Simulation summary

Compound & System & Functional & Remark & Internuclear distance r between the attacked silicon and the leaving oxygen [angstrom] & Distance between the attacked Si and the S of the molecule [angstrom] & d(S_molecule–H_transferred) [angstrom] & Distance between the leaving O and the transferred H [angstrom] \\
\hline
amorphous-phase Si$_2$N$_2$O & reaction Si-O + H2S → Si-SH + H-O of one molecule with one Si-O bond, at one 1.63 Å bond picked for a low transition state, with the attacked Si bonded to 3 O and 1 N, and the leaving O to 2 Si at an angle of 122° to the bond, in the product & r2SCAN+rVV10 & a learned potential made the glass; the attacked bond doesn't fully break & 1.96 & 2.15 & 2.55 & 0.99 \\